First-principles data

Compound  Symmetry  System  Functional  Remark  Result
Pb2TeSe  P4/mmm  -  PBE  -  formation energy referenced to the Fm-3m phases of PbTe and PbSe 31.10 meV atom⁻¹
W2SSe3  No. 156  neutral vacant Se site (Va_Se) (site 2 of 3), 24-atom host supercell  HSE06  -  calculated maximum bandgap in the neighbourhood of the Fermi energy 0.777 eV; calculated energy separation between the highest filled and lowest empty states 0.777 eV
GaAlN2  P3m1  (11-20) surface, 4.7 Å film  PBEsol  -  ionization energy 5.52 eV
GeO2 (germanium oxide)  -  (001)-cut slab, ca. 11 Å thick, outermost oxygen exchanged for selenium  PBE0@PBE  -  ionization energy 7.48 eV
CdHg2ZnS4(010) slab  No. 8  film 8.2 angstroms in thickness  HSE06@PBE  -  calculated bandgap energy 2.07 eV
ilmenite-type nickel titanium oxide  -  neutral vacant Ni site (Va_Ni), 40-atom host supercell  vdW-DF-cx+U  not the ground state  net μ_spin per cell 12 μ_B; largest local magnetic moment (spin contribution) 1.691 μ_B
Mg3ZnO4  No. 166  neutral vacant Mg site (Va_Mg) (site 1 of 2), 32-atom host supercell  PBEsol  -  net μ_spin per cell 2.001 μ_B; largest local magnetic moment (spin contribution) 0.239 μ_B
TiVO4(100) slab  No. 119  film 5.6 angstroms in thickness  PBEsol  -  average nearest-neighbor distance 1.837 angstrom; film thickness (nucleus to nucleus) 4.564 angstrom; shortest interatomic contact 1.738 angstrom
CuZn2InSe4  I-42m  neutral Cu-on-Se antisite, 32-atom cell, from the pure elements  PET-OMat-S (machine-learned potential)  -  formation energy E_f 3.15 eV
Ga3AlO6  Cm  neutral O vacancy (site 3 of 6), 40-atom cell, from the pure elements  PBE+D3  doubtful: it includes the strain energy of another functional's geometry  formation energy E_f 4.87 eV
ScNbO4 (scandium orthoniobate)  No. 36  -  r²SCAN  doubtful: it includes the strain energy of another functional's geometry  E_form -3.15 eV/atom
HfSeTe  P3m1  sheet, 5 layers  PBE+D3(BJ)  -  electronic density of states near the Fermi level (within about 0.2 eV) 0.212 states/eV per atom